Simulation summary

Crystal, Case, Functional, Remark, "ΔE, separated reactants → separated products [eV]"
bare TiN(100) surface, "reaction [C2H6N]* + Ru(cymene)(chd) → [C2H6N]Ru(cymene)* + chd (Ru(cymene)(chd) = (1,3-cyclohexadiene)(p-cymene)ruthenium) at a full inhibitor layer of bis(dimethylamino)dimethylsilane (bound by SiMe2(NMe2)2 → SiC4H12N* + C2H6N*; 1.1 per nm²), 1.78 nm² cell", r²SCAN+rVV10, not checked against measurements; a spectator ligand has slipped on or left its metal, 1.14